* CoAl on H-terminated diamond(110): DFT-r2SCAN interface energy E_int 1.30 J/m^2
* interface between Eu and CdS(101̄0): DFT-r2SCAN interface energy E_int -5.45 J/m^2
* GdSi on AlAs(110): DFT-r2SCAN interface energy E_int -0.62 J/m^2
* interface between Cr₃Ga and AlGaAs₂(110): DFT-r2SCAN interface energy E_int 1.63 J/m^2
* interface between ZrSi₂ and BAs(001): DFT-r2SCAN interface energy E_int 0.74 J/m^2
* interface between Mo₃Si and Si(110): DFT-r2SCAN interface energy E_int 1.28 J/m^2
* V3Rh on InAlAs2(110): DFT-r2SCAN interface energy E_int 0.96 J/m^2
* interface between Y and AlSb(110): DFT-r2SCAN interface energy E_int -1.78 J/m^2
* interface between Mo and CdS(0001): DFT-r2SCAN interface energy E_int 0.83 J/m^2
* interface between NbPt₂ and 4H-SiC(0001̄): DFT-r2SCAN interface energy E_int 1.42 J/m^2
* interface between MgAu and AlAs(001): DFT-r2SCAN interface energy E_int 0.84 J/m^2
* Ti2Ga on InAlP2(110): DFT-r2SCAN interface energy E_int 0.08 J/m^2